Calculated properties

According to SCAN, Zr3Mg2SrN6 (C2/m, no. 12) (remark: doubtful: it includes the strain energy of another functional's geometry) has an energy of mixing from SrZrN2 and MgZrN2 in the R-3m structure of 93.97 meV/atom.